Simulation summary

At the DFT-r2SCAN level, the silicon-lithium pair (SiGa–LiGa) in beta-gallia shows a transition level ε(1+/0) measured from the VBM of 0.26 eV and a transition level ε(0/1-) measured from the VBM of 0.61 eV.

According to DFT-r2SCAN, cubic Laves phase Ni₂Sc (1 0 0) (terminated by a half-occupied layer of Ni, with Sc beneath) has a γ_surf of 2.1 J m-2.

At the r²SCAN with HSE06 band edges level, a zinc substitutional on lithium (ZnLi) in CsLiSO₄ (caesium lithium sulphate) (#62) (remark: The perfect crystal gains by a distortion that a defect or a carrier set off in another calculation, so it is probably unstable at 0 K, and these numbers are for the undistorted form) shows a transition level ε(1+/1-) measured from the VBM of 4.97 eV and a transition level ε(1+/1-) measured down from the CBM of 2.16 eV.

According to r²SCAN+U, a random solid solution of In₁.₅Ti₀.₅O₃ (#15) has a formation energy of -2.2 eV atom⁻¹.

According to r²SCAN+rVV10 with HSE06 band edges, an oxygen substitutional on nitrogen (ON) in C₂₈H₁₆Cu₂FeN₁₂ (#2) (2i, frac. coords. 0.2 0.79 0.02, atomic μ fixed by the host's decomposition phases) has an E_form at the VBM (q = +1) of 0.52 eV, an E_form at the VBM (q = 0) of 2.24 eV and an E_form at the VBM (q = -1) of 5.68 eV.

According to DFT-r2SCAN, the magnesium-magnesium pair (MgGa–MgGa) in GaP (gallium(III) phosphide) has a lowest energy found at a separation of 5.45 Å relative to the nearest-neighbor pair (charge state -2) of -0.12 eV.

According to DFT-HSE06, Mg on Al's site next to N on O's site in θ-Al2O3 (C2/m) has a transition level ε(2+/1+) measured from the VBM of 0.69 eV, a transition level ε(2+/1+) measured down from the CBM of 5.88 eV, a transition level ε(1+/0) measured from the VBM of 1.53 eV, a transition level ε(1+/0) measured down from the CBM of 5.04 eV, a transition level ε(0/1-) measured from the VBM of 1.92 eV and a transition level ε(0/1-) measured down from the CBM of 4.65 eV.

At the DFT-r2SCAN level, a dilute Si solute in Ti3VN4 (Pm-3m) (remark: it replaces Ti) shows a solution enthalpy at the solid solubility limit of 2.08 eV and a solute-induced volume change of -3.1 Å³ per solute atom.

At the DFT-r2SCAN level, BiIn₆ (112̄0) (#148) (terminated by a half-occupied layer of Bi, with In beneath) shows a work function φ of 4.0 eV.

According to DFT-r2SCAN, vacancy-mediated molybdenum diffusion on the rhodium sublattice in Rh (metallic rhodium) has a migration barrier for 3D percolation of 2.02 eV, a maximum E_saddle among steps that move the dopant of 2.02 eV, a diffusion activation energy of 3.89 eV, an E_form(vacancy) of 1.81 eV and a solute-vacancy binding energy (positive = attractive) of -0.06 eV.

At the r²SCAN+U level, the (010) surface of Mg2NiO3 (Immm) (ending in Mg2NiO3 over Mg2NiO3) shows an on-site magnetic moment μ of the outermost Ni atoms of 1.67 μ_B.

At the DD-RSH-CAM level, Mg on Sn's site in MgSn(BO3)2 (R-3) shows a transition level ε(1-/2-) measured from the VBM of 3.30 eV and a transition level ε(1-/2-) measured down from the CBM of 4.56 eV.

According to r²SCAN with HSE06 band edges, a nitrogen substitutional on oxygen (NO) in Ga(IO₃)₃ (gallium(III) iodate) (#173) (Wyckoff position 6c at (0.13, 0.55, 0.79)) (remark: further charges may be stable) has a ZPL position for electron capture by a center of charge 0 of 2.71 eV, a reorganisation energy λ for electron capture by a centre of charge 0 of 1.09 eV, an average phonon energy for electron capture in charge state 0 of 47 meV, a Huang–Rhys factor S (lower bound, electron capture, q = 0) of 22.9, a classical barrier height Eb for radiationless electron capture at defect charge 0 of 0.61 eV and a PL peak position for radiative electron capture by the 0 charge state of 1.62 eV.

At the DFT-r2SCAN level, the (0 0 1) face of MgF₂ (magnesium difluoride) (#60) (F-terminated, with Mg beneath, from the bulk band edges) shows an ionization energy of 9.8 eV.

At the r²SCAN with HSE06 band edges level, Al vacancy in GaAlN2 (I-42d) (in the growth that favours it most) shows an E_form at the VBM (q = +3) of 4.55 eV, an E_form at the VBM (q = +2) of 5.68 eV, an E_form at the VBM (q = -2) of 11.80 eV and an E_form at the VBM (q = -3) of 15.02 eV.

According to DFT-r2SCAN, silicon diffusing interstitially in BN (boron nitride) (#194) (hexagonal, q = 0, unpaired electrons: 2) has an Em in the (0 0 1) plane of 0.22 eV.